First-principles data

(111) antiperovskite Fe3RhN surface (Pm-3m), top layer half a plane of N, then Fe3Rh / r2SCAN / direction-averaged surface stress (tensile positive) 2.1 N/m
Ba9In4 (I4/m), (100) surface, ending in half a plane of Ba over In / r2SCAN / direction-averaged surface stress (tensile positive) 0.2 N/m
tetragonal InTe (I4/mcm), (100) surface, ending in Te over 2 In / r²SCAN+rVV10 / direction-averaged surface stress (tensile positive) 0.3 N/m
(100) KAsOF4 surface (P2_1/c), top layer K, then F / r2SCAN / direction-averaged surface stress (tensile positive) -0.1 N/m
(111) B2 ScMg surface (Pm-3m), top layer half a plane of Mg, then Sc / r2SCAN / direction-averaged surface stress (tensile positive) 0.6 N/m
SrIrGe3 (I4mm), (100) surface, ending in SrIrGe3 over SrIrGe3 / r2SCAN / direction-averaged surface stress (tensile positive) 1.3 N/m
(001) Ag3SnP7 surface (P2_1/m), top layer 3 Ag, then 3 P / r2SCAN / direction-averaged surface stress (tensile positive) -0.6 N/m
(112) Hf3Si surface (I4/mmm), top layer Hf3Si, then Hf3Si / r2SCAN / direction-averaged surface stress (tensile positive) 2.2 N/m
(350) BaCu8P4 surface (I4/m), top layer Cu2P2, then BaCu4 / r2SCAN / direction-averaged surface stress (tensile positive) 0.3 N/m
(110) Zr2Co6B surface (Fm-3m), top layer 2 Co, then Zr2Co2B / r2SCAN / direction-averaged surface stress (tensile positive) 2.7 N/m
BiRuSbO6 (P-31c), (10-10) surface, ending in Sb (out of RuSb) over half a plane of O, half a plane of O, Ru (out of RuSb) and Bi2O4 / r2SCAN / direction-averaged surface stress (tensile positive) 1.0 N/m
(001) SeO2 surface (P2_12_12_1), top layer O, then Se / r²SCAN+rVV10 / direction-averaged surface stress (tensile positive) -0.3 N/m